Simulation summary

- diamond-cubic Ge (space group Fd-3m), As on Ge's site next to Bi on Ge's site, at the measured lattice, charge 0, atom: Bi with 3 Ge at 2.71 Å and 1 As at 3.30 Å, part of the defect: r²SCAN ΔSCF (remark: such values missed their lab check, which had only other elements; one k-point can split like atoms by about 0.3 eV; the frozen core may make Bi's shifts too large) Bi 4f BE shift referenced to the bismuth-on-germanium defect with charge +1 -0.75 eV, Bi 4f initial-state CLS vs. Bi_Ge (q = +1) -0.74 eV, Bi 4f XPS shift due to final-state effects (referenced to bismuth substituting for germanium in the +1 charge state) -0.01 eV